Simulation summary

rhombohedral Ti4MoV3C4 (R3m, no. 160)
functional: PET-OMAD-S (machine-learned potential)
formation energy: -0.6 eV per atom

tetragonal Zr3MoRh2 (P4/mmm, no. 123)
functional: GGA-PBEsol
formation energy: -0.6 eV per atom

orthorhombic WPt (Pmma, no. 51)
functional: mBEEF
formation energy: -0.3 eV per atom

rhombohedral Pt3Se2 (R32, no. 155)
functional: BLYP
remark: doubtful: it includes the strain energy of another functional's geometry
formation energy: 0.0 eV per atom

cubic LiZrIrSn (F-43m, no. 216)
functional: TM
formation energy: -0.8 eV per atom

tetragonal ScNi2Al (P4/mmm, no. 123)
functional: RPA@r²SCAN
formation energy: -0.5 eV per atom

tetragonal BaAu3Si (I4mm, no. 107)
functional: HSE
remark: doubtful: it includes the strain energy of another functional's geometry
formation energy: -0.5 eV per atom

ZnNi2Sb (Fm-3m)
functional: RPA@r²SCAN
formation energy: -0.1 eV per atom